First-principles data

ZrPd2Au (I4/mmm), under an applied pressure of 20 GPa
functional: LDA
V/N: 14.8 Å³ per atom

ZnNi2In (P4/mmm)
functional: rMS-RPBEl
V/N: 13.5 Å³ per atom

CdVPd2 (P4/mmm)
functional: r2SCAN
V/N: 15.4 Å³ per atom

ScWV4 (F-43m)
functional: optB88-vdW
V/N: 15.1 Å³ per atom